Q: What does a collision-limit estimate on ωB97M(2)//PBE0-D3(BJ) give for the gas-phase reaction NbCl5(PH3) → NbCl5 + PH3 (remark: not checked against measurements)?
A: The log10 of an upper bound on the high-pressure rate constant in s⁻¹ at 200 °C is 10.7, the log10 of an upper bound on the high-pressure rate constant in s⁻¹ at 300 °C is 11.8 and the log10 of an upper bound on the high-pressure rate constant in s⁻¹ at 400 °C is 12.6.

Q: What does a collision-limit estimate on CCSD(T)//PBE0-D3(BJ) give for the gas-phase reaction Cu(OiPr) → Cu + OiPr (remark: not checked against measurements; the program warned about an electronic state)?
A: The log10 of an upper bound on the high-pressure rate constant in s⁻¹ at 200 °C is -14.3, the log10 of an upper bound on the high-pressure rate constant in s⁻¹ at 300 °C is -8.9 and the log10 of an upper bound on the high-pressure rate constant in s⁻¹ at 400 °C is -5.1.

Q: What does a collision-limit estimate on PBE0-D3(BJ) give for the gas-phase reaction [Y(NHMe)3]2 → 2 Y(NHMe)3 (remark: not checked against measurements)?
A: The log10 of an upper bound on the high-pressure rate constant in s⁻¹ at 300 °C is -2.8 and the log10 of an upper bound on the high-pressure rate constant in s⁻¹ at 400 °C is 0.6.

Q: What does a collision-limit estimate on ωB97M(2)//PBE0-D3(BJ) give for the gas-phase reaction [Ag(Me-amd)]2 → 2 Ag(Me-amd) (Me-amd: N,N'-dimethylacetamidinato) (remark: not checked against measurements)?
A: The log10 of an upper bound on the high-pressure rate constant in s⁻¹ at 400 °C is -2.8.